Computed values

| formula | space group | case | functional | calculated lowest direct bandgap [eV] |
|---|---|---|---|---|
| K2NaTa3O9 | P-3m1 | - | HSE06 | 3.790 |
| SbAs₅S₃Se₆ | Cm | +1.5% [100] uniaxial strain | HSE06+D3(BJ) | 1.027 |